First-principles data

CaLaPtCu (Amm2, orthorhombic) / r²SCAN / ΔHf -0.69 eV per atom
TaNb₆VSe₄ (I4mm, tetragonal) / r2SCAN+rVV10 / electronic density of states near the Fermi level (within about 0.4 eV) 0.553 states/eV per atom
PtNi₃ (R3̄m, rhombohedral) / r²SCAN / ΔHf 0.02 eV per atom
Ge₃C (P3m1, trigonal), biaxially strained by -2.4% in the (101̄0) plane, cell otherwise fixed / HSE06 / electronic density of states near the Fermi level (within about 0.2 eV) 0.101 states/eV per atom
CaAuF₅ (P1̄, triclinic), biaxially strained by +1% in the (001) plane, cell otherwise fixed / PBEsol / lowest q = 0 optical phonon frequency ν_opt (minus sign if imaginary) 64.46 cm-1 / ε∞ (isotropic average) 2.296 / mean long-wavelength refractive index 1.515
ScCo₂Zr (Fm3̄m, cubic) / r²SCAN / lowest q = 0 optical phonon frequency ν_opt (minus sign if imaginary) 175.0 cm-1
BaSrAu2 (P4/mmm) / PET-OMat-S (machine-learned potential) / Hill shear modulus 13.32 GPa / Young's modulus E in the Hill approximation 35.29 GPa / C11 53.71 GPa / C12 22.88 GPa / C13 23.39 GPa / C33 54.43 GPa
NbRh2Cu (P4/mmm) / SevenNet-0 (machine-learned potential) / Hill shear modulus 49.11 GPa / Young's modulus E in the Hill approximation 137.3 GPa / C11 264.4 GPa / C12 180.9 GPa / C13 209.3 GPa / C33 308.7 GPa
RbScS₂ (P3̄m1, trigonal) / r²SCAN / lattice parameter along the a axis 3.833 Å / cell length c 7.741 Å / crystal density 3.279 g/cc / mean nearest-neighbor separation 2.796 Å
Ca₄GeTe₅ (I4/mmm, tetragonal) / PET-OMAD-S (machine-learned potential) / ΔHf -1.32 eV per atom
Hg₃S₂Se (Imm2, orthorhombic) / Stillinger-Weber (force field) / B0 62 GPa
C2ClNO (P-1), at 1.5 GPa / r2SCAN+D3(BJ) (remark: doubtful) / lattice parameter along the a axis 3.742 Å / volume change -11.82 %
ZrHf2Mo (P4/mmm) / vdW-DF3-opt1 / electronic density of states near the Fermi level (within about 0.2 eV) 1.478 states/eV per atom / mean magnitude of the group velocity on the Fermi surface 3.569 10⁵ m/s
VCu₃ (I4/mmm, tetragonal), at the lattice parameters of VNi₃ / MACE-MPA-0 (machine-learned potential) (remark: without LO-TO splitting) / highest-frequency Γ mode without LO–TO splitting 279 cm-1
SrCaS₂O₈ (R3̄, rhombohedral) / PBEsol+D3(BJ) / average volume per atom 12.3 Å³ per atom
ScYN₂ (P4/nmm, tetragonal) / PET-OMAD-S (machine-learned potential) / average volume per atom 12.8 Å³ per atom